Computed values

interstitial H atom close to the interface of a-Al<sub>2</sub>O<sub>3</sub> with bixbyite-type In<sub>2</sub>O<sub>3</sub>(001), 2.1 Å into the bixbyite In2O3 from interface 1, bonded to 1 O at charge +1, bonded to 1 In at charge -1 by TASK (remark: one site in one model; shallow levels aren't counted; its depth differs with its charge) → stable charge across the gap of bixbyite In2O3 1 e